Computed values

DFT (PBEsol) run on orthorhombic MgCoCrS4 [Imma], neutral Co vacancy (V_Co), supercell size: 28 atoms finished: total magnetic moment per cell = 9 μB, maximum local spin moment = 2.279 μB
PBEsol+U run on ilmenite-type ZnTiO3 [R-3], Y substitutional on Ti (Y_Ti), on 1 of 8 sublattice sites (remark: doubtful: the moment doesn't fit the electron count, so bands are partly filled on this k-mesh) finished: total magnetic moment per cell = 0.747 μB, maximum local spin moment = 0.063 μB
TASK run on orthorhombic Sc2MnTeO8 [Cmmm], Nb substitutional on Te (Nb_Te), on 1 of 4 sublattice sites finished: total magnetic moment per cell = 11 μB, maximum local spin moment = 3.111 μB
SOGGA11 run on triclinic YMnGeO5 [P-1], Al substitutional on Ge (Al_Ge), on 1 of 4 sublattice sites finished: total magnetic moment per cell = 1 μB, maximum local spin moment = 3.484 μB
rev-vdW-DF2 run on TlBr [Cmcm], neutral Br vacancy, 24-atom cell (remark: doubtful: the moment doesn't fit the electron count, so bands are partly filled on this k-mesh) finished: total magnetic moment per cell = 0.774 μB, maximum local spin moment = 0.065 μB
DD-PBE0 run on trigonal ordered AlTe0.5Se0.5 [P3m1], Ge substitutional on Al (Ge_Al) (site 2 of 4), on 1 of 16 sublattice sites (remark: doubtful) finished: total magnetic moment per cell = 0.500 μB, maximum local spin moment = 0.103 μB
r²SCAN+D3(BJ)-ATM run on tetragonal K2Ca2PAs [P4mm], neutral H in an interstitial position (H_i), supercell size: 24 atoms finished: total magnetic moment per cell = 1 μB, maximum local spin moment = 0.236 μB
revTPSS run on MgCrP2O7 [C2], As substituting for P, 25% As finished: total magnetic moment per cell = 8 μB, maximum local spin moment = 3.688 μB
DFT (PBEsol) run on beta-Lu2Si2O7, Hf substitutional on Lu (Hf_Lu), on 1 of 6 sublattice sites finished: total magnetic moment per cell = 0.926 μB
SCAN run on InAlSe3, As substitutional on Se (As_Se) (next to 3 Al) in a sheet, dopant: As, 8.33% (remark: doubtful: the moment doesn't fit the electron count, so bands are partly filled on this k-mesh) finished: total magnetic moment per cell = 0.793 μB, maximum local spin moment = 0.099 μB
DFT-LDA run on tetragonal UPS [P4/nmm], neutral P vacancy (V_P), supercell size: 24 atoms (remark: doubtful) finished: total magnetic moment per cell = 15.77 μB
DFT (PBEsol) run on KInO2 [R-3m], neutral K vacancy, 28-atom cell finished: total magnetic moment per cell = 1 μB, maximum local spin moment = 0.095 μB
r2SCAN meta-GGA run on tetragonal TiNi6Zn [P4/mmm], Cu substitutional on Ni (Cu_Ni) (site 2 of 2), on 1 of 24 sublattice sites (remark: doubtful: two programs disagree under PBEsol) finished: total magnetic moment per cell = 4.423 μB
r²SCAN+rVV10 run on zinc-blende HgTe, Ni substitutional on Hg (Ni_Hg), on 1 of 16 sublattice sites (remark: doubtful: the moment doesn't fit the electron count, so bands are partly filled on this k-mesh) finished: total magnetic moment per cell = 1.852 μB, maximum local spin moment = 1.000 μB
vdW-DF-C09 run on Ba3Y4O9 [R3], Au substituting for Y (site 2 of 4), 1 in 8 (remark: doubtful: the cell's symmetry or starting geometry may have kept it from a lower structure) finished: total magnetic moment per cell = 2 μB, maximum local spin moment = 0.671 μB
HSE06 hybrid DFT run on tetragonal VPd9Sn2 [P4/mmm], In substitutional on Sn (In_Sn), on 1 of 4 sublattice sites (remark: doubtful) finished: total magnetic moment per cell = 3.744 μB